First-principles data

Within HISS, Ag on the Hf site (AgHf) in baddeleyite-type hafnia (net magnetization 1 μB (q = -2), 0 μB (q = -3)) (remark: the host also self-traps holes; such barriers missed their lab check, and real ones can be far lower) is found to have a Marcus hole-capture barrier, q = -3 of 0.96 eV.